crystal & space group & case & functional & remark & result \\
\hline
orthorhombic CrRu$_{3}$ & Imm2 & (100)-oriented surface, d$_{slab}$ = 6.7 Å & DFT-r2SCAN & doubtful: the cells may be in different spin or electronic states, so their differences needn't come from the stated change & average DOS within approximately ±0.2 eV of the Fermi level 1.007 states/eV per atom \\
orthorhombic CrRh & Cmmm & (100)-oriented surface, d$_{slab}$ = 11.4 Å & DFT (LDA) & - & average DOS within approximately ±0.2 eV of the Fermi level 1.419 states/eV per atom \\
tetragonal SrMgIn$_{3}$ & I$\bar{4}$m2 & - & SCAN+rVV10 & - & average DOS within approximately ±0.2 eV of the Fermi level 0.253 states/eV per atom \\
Rh3Zn2Sb & P-3m1 & (11-20) surface, 4.3 Å film & r²SCAN+SOC & - & average DOS within approximately ±0.2 eV of the Fermi level 0.689 states/eV per atom \\
tetragonal ordered W$_{0.625}$Mo$_{0.375}$ & P4/mmm & (110)-oriented surface, d$_{slab}$ = 8.9 Å & HSE12s & doubtful & average DOS within approximately ±0.2 eV of the Fermi level 0.657 states/eV per atom \\
tetragonal Nb$_{4}$VIr$_{5}$ & P4/mmm & (110)-oriented surface, d$_{slab}$ = 4.0 Å & r²SCAN+SOC & doubtful & average DOS within approximately ±0.2 eV of the Fermi level 1.110 states/eV per atom \\
tetragonal TbScGe & I4/mmm & - & DFT-r2SCAN & - & average DOS within approximately ±0.2 eV of the Fermi level 1.428 states/eV per atom; spin polarization around the Fermi energy -48.01 %; maximum spin magnetic moment on a single atom 6.230 μB \\
orthorhombic V$_{2}$Rh$_{3}$ & Immm & - & vdW-DF3-opt2 & - & average DOS within approximately ±0.2 eV of the Fermi level 1.048 states/eV per atom \\